## ordered W0.5Mo0.5SSe in P-6m2, neutral Mo vacancy, 24-atom cell
rev-vdW-DF2 results
remark: doubtful: the moment doesn't fit the electron count, so bands are partly filled on this k-mesh
net spin moment of the cell: 1.811 μB
largest spin moment on one atom: 0.264 μB

## Sn3ZrS8 in C2/m, atomically thin sheet, 1 layer
r²SCAN+D3(BJ) results
cleavage energy: 0.29 J/m²

## ReMnGe2(001) surface in P21, 14.4 Å film
DFT (PBEsol) results
mean distance to the nearest neighbour: 2.393 Å
distance between the film's outermost nuclei: 14.43 Å
shortest distance between two atoms: 2.207 Å

## ordered MoSe1.5Te0.5 in P3m1, neutral Mo-on-Se antisite (site 1 of 3), 24-atom cell
r²SCAN+rVV10 results
calculated gap between filled and empty levels: 0.070 eV

## ordered Al0.5Ga0.5As0.25P0.25Sb0.5 in Pm
r2SCAN meta-GGA results
bulk modulus: 65 GPa

## ordered W0.5Mo0.5S0.25Se1.75 in P3m1, neutral Se vacancy (site 4 of 7), 36-atom cell, from the pure elements
r²SCAN+D3(BJ) results
defect formation energy: 3.19 eV

## Al2O3 (aluminum oxide) in R-3
DFT (PBE) results
lattice constant a: 4.850 Å
lattice constant c: 13.56 Å

## TiGeSi in Imm2
vdW-DF-C09 results
remark: doubtful: it includes the strain energy of another functional's geometry
energy of formation: -0.38 eV per atom

## PtS2 (platinum disulfide) in P-3m1, atomically thin sheet, 2 layers
rSCAN results
ionization potential: 5.82 eV

## NiAl5 in P2/m, (001) surface, 19.7 Å film
r2SCAN meta-GGA results
remark: doubtful: the cells may differ in a second way, such as a distortion that only some of them made, so their differences needn't come from the stated change
density of states within about 0.2 eV of the Fermi level: 0.375 states/eV per atom

## ordered AlAs0.25Sb0.75 in Amm2
PBE0 results
calculated band gap: 1.92 eV

## ordered W0.5Mo0.5S2 in P-6m2, Nb atom occupying a Mo lattice site, under +2% of biaxial strain in the (0001) plane, 1 in 4
r2SCAN meta-GGA results
remark: doubtful: it includes the strain energy of another functional's geometry
substitution energy: -0.52 eV

## Ti2SiGe in C2/m
r²SCAN+rVV10 results
remark: doubtful
mean Fermi velocity: 3.527 10⁵ m/s

## GaBN2(11-20) surface in R3m, 4.3 Å film
DFT (PBEsol) results
surface energy: 1.45 J/m²

## kawazulite (Bi2SeTe2), atomically thin sheet, 3 layers
PBE+D3(BJ) results
cleavage energy: 0.44 J/m²

## Al5Co2(110) surface in C2/m, 10.4 Å film
r2SCAN meta-GGA results
work function: 4.39 eV